Computed values

Q: What does hybrid DFT (HSE06) give for Ba2SrV2O8 in R-3m, rhombohedral?
A: The computed E_g^dir is 5.56 eV and the computed E_gap with SO coupling is 5.37 eV.

Q: What does DFT (r2SCAN) give for CoAu3Al6 in P3m1, trigonal?
A: The ε″ (interband, 0.5 eV) is 22, the ε″ (interband, 0.75 eV) is 19, the ε″ (interband, 1 eV) is 25, the ε″ (interband, 1.25 eV) is 21, the ε″ (interband, 1.5 eV) is 19 and the ε″ (interband, 2 eV) is 24.

Task: estimate the DFT (r2SCAN) result for CePa3O8 in R-3m.
Answer: size of the spin moment per cerium atom with spin-orbit interaction included 0.87 μ_B and total spin magnetic moment with spin-orbit coupling 2.54 μB per formula unit

Task: estimate the r²SCAN shifted to the HSE06 gap result for K2TiO2Se in C2/c, monoclinic.
Answer: n(589 nm) at 12° from the a axis 1.92, refractive index n for 589 nm light polarised at 12° to the c axis 2.04 and refractive index at 589 nm for light polarized along b 2.21